First-principles data

Formula  Space group  Case  Theory  Result  experimental value
β-GaS  P63/mmc  -1.6% biaxial strain in the (0001) plane  PBE+D3(BJ)  lattice parameter along the a axis 3.531 Å; lattice parameter c 15.50 Å; theoretical density 4.038 g/cm^3; mean nearest-neighbour (NN) spacing 2.325 Å; shortest S nearest-neighbour distance 2.325 Å; longest S–X distance (X = first-shell neighbor) 2.325 Å  unstrained GaS (hexagonal, P63/mmc): density 3.75 g/cm³; unstrained GaS (α, hexagonal, P63/mmc): a = 3.59, c = 15.44 Å
PbSrAsI  Pmm2, No. 25  -  PBE+D3(BJ)  lattice parameter along the a axis 4.343 Å; b-axis lattice constant 5.021 Å; lattice parameter c 8.313 Å; theoretical density 4.550 g/cm^3; mean nearest-neighbour (NN) spacing 2.942 Å  -